Calculated properties

Within PBEsol, hexagonal Ga₄YbLi (P6̄m2) is found to have an average linear CTE at 300 K from full quasi-harmonic PBEsol calculations of 18.5 ppm/K and a fraction of the positive thermal expansion canceled by negative-Grüneisen modes at 300 K (PBEsol) of 0.0 %. hexagonal Pb₃Zr₅As (P6₃/mcm) was studied in PBEsol, where its average linear CTE at 300 K from full quasi-harmonic PBEsol calculations equals 10.4 ppm/K and its fraction of the positive thermal expansion canceled by negative-Grüneisen modes at 300 K (PBEsol) equals 0.0 %. Within PBEsol, cubic ThLa (Fd3̄m) is found to have an average linear CTE at 300 K from full quasi-harmonic PBEsol calculations of 11.1 ppm/K and a fraction of the positive contribution to thermal expansion canceled by modes with negative Grüneisen parameters at 300 K (PBEsol) of 2 %. Within PBEsol, fully quasi-harmonic, tetragonal ThSmB₄C₄ (P4/m) is found to have an average linear CTE at 300 K from full quasi-harmonic PBEsol calculations of 5.2 ppm/K. Within PBEsol, trigonal Al₁₁Mo (P3̄1m) is found to have an average linear CTE at 300 K from full quasi-harmonic PBEsol calculations of 17.9 ppm/K and a fraction of the positive thermal expansion canceled by negative-Grüneisen modes at 300 K (PBEsol) of 0.0 %. cubic AlLa₃O (Pm3̄m) was studied in PBEsol, where its average linear CTE at 300 K from full quasi-harmonic PBEsol calculations equals 9.9 ppm/K, its fraction of the positive thermal expansion canceled by negative-Grüneisen modes at 300 K (PBEsol) equals 0.0 % and its magnitude of the PBEsol isochoric thermal pressure coefficient γV at 300 K equals 2.05 MPa/K. hexagonal niobium dihydride (P6₃mc) was studied in PBEsol, fully quasi-harmonic, where its average linear CTE at 300 K from full quasi-harmonic PBEsol calculations equals 5.5 ppm/K. Within PBEsol, rhombohedral PaSmN₂ (R3̄m) is found to have an average linear CTE at 300 K from full quasi-harmonic PBEsol calculations of 6.3 ppm/K, a fraction of the positive thermal expansion canceled by negative-Grüneisen modes at 300 K (PBEsol) of 0.0 % and an absolute value of the average CLTE at 300 K, calculated with PBEsol of 6.1 ppm/K.